DFT results

zinc incorporated on nickel sites at the Σ9 symmetric tilt GB (plane (221), rotation axis [1-10]) in CsCl-type NiAl, segregant areal density 1.35 nm^-2 / DFT-r2SCAN (remark: a lower structure may exist) / minimum Zn-Ni distance: 2.39 Å / minimum Zn-Al distance: 2.48 Å / net Bader charge of the Zn solute atom: -0.91 e / dilation normal to the GB plane relative to the clean GB: 0.05 Å